Q: What does DFT-HSE06 give for the Si_Hf–Al_Hf center in monoclinic hafnium dioxide in P2_1/c, No. 14 (charge 0, spin 1/2, about C1 symmetry, nucleus: Hf with 7 O at 2.02 to 2.29 Å, 2.15 Å from the atom with the most spin) (remark: a lower, rearranged state exists; the isotropic part lacks core polarization)?
A: The A_iso(¹⁷⁷Hf) is -11.1 MHz and the ¹⁷⁷Hf anisotropic hyperfine parameter b (A∥ = a + 2b) is 1.26 MHz.

Q: What does r²SCAN on HSE06 geometries give for the N_O–La_Hf center in hafnium zirconate in Pc, No. 7 (polar orthorhombic phase, Hf and Zr in alternate (001) planes, charge +1, spin 1/2, on the O site with 2 Hf and 2 Zr at a mean 2.19 Å, about C1 symmetry, nucleus: Hf with 6 O at 1.97 to 2.27 Å and 1 N at 2.15 Å, 2.15 Å from the atom with the most spin) (remark: this charge is never the stable one; the isotropic part lacks core polarization)?
A: The A_iso(¹⁷⁷Hf) is -11.6 MHz and the ¹⁷⁷Hf anisotropic hyperfine parameter b (A∥ = a + 2b) is -0.27 MHz.